DFT results

formula, space group, case, theory, remark, result
orthorhombic Pd3Rb2S4, Fmmm, at 300 K, r2SCAN, -, lattice thermal conductivity along the a axis 3.2 W/(m·K); phonon thermal conductivity along b 2.9 W/(m·K); lattice thermal conductivity along the c axis 0.43 W/(m·K)
orthorhombic LaNiSn2, Cmcm, -, r2SCAN, -, compliance coefficient S11 (0 K) 11.5 1/TPa; compliance coefficient S22 (0 K) 13.0 1/TPa; compliance coefficient S33 (0 K) 9.55 1/TPa; compliance coefficient S12 (0 K) -5.01 1/TPa; compliance coefficient S13 (0 K) -0.99 1/TPa; compliance coefficient S23 (0 K) -4.78 1/TPa
monoclinic Al2La4O9, P2_1/c, at 300 K, r2SCAN, -, lattice thermal conductivity along the a axis 2.4 W/(m·K); phonon thermal conductivity along b 2.0 W/(m·K); lattice thermal conductivity along the c axis 2.0 W/(m·K)
Sr7Hf(BO3)6, R-3, holes, r2SCAN+SOC, "The holes are so heavy that they may hop rather than move in bands, which the calculation assumes", thermopower at 900 K for a doping level of 1e+18 cm⁻³ 846 μV K⁻¹; thermopower at 900 K for a doping level of 1e+19 cm⁻³ 647 μV K⁻¹; thermopower at 900 K for a doping level of 1e+20 cm⁻³ 449 μV K⁻¹; thermopower at 900 K for a doping level of 1e+21 cm⁻³ 251 μV K⁻¹
α-neodymium metaborate, -, -, r2SCAN, -, one-dimensional rms displacement of Nd atoms at 0 K 0.031 Å; one-dimensional rms displacement of B atoms at 0 K 0.051 Å; one-dimensional rms displacement of O atoms at 0 K 0.056 Å
tetragonal AgCdCuGeSe4, I-4, -, r2SCAN+rVV10, -, dNN(Cu–Se) 2.39 Å; dNN(Ge–Se) 2.39 Å; dNN(Ag–Se) 2.61 Å; dNN(Cd–Se) 2.67 Å
ScSiTe3, P-31m, holes, HSE06+SOC, -, thermopower at 900 K for a doping level of 1e+18 cm⁻³ 528 μV K⁻¹; thermopower at 900 K for a doping level of 1e+19 cm⁻³ 411 μV K⁻¹; thermopower at 900 K for a doping level of 1e+20 cm⁻³ 224 μV K⁻¹; thermopower at 900 K for a doping level of 1e+21 cm⁻³ 78 μV K⁻¹
hexagonal PtSbSr, P-6m2, "inner-shell 3d electrons of Sb atoms, reference: antimony, in space group 166", r2SCAN, -, XPS binding energy referenced to EF 527.25 eV; core-level shift (CLS) -0.95 eV; initial-state contribution to the binding energy shift -1.03 eV; final-state relaxation component of ΔBE 0.08 eV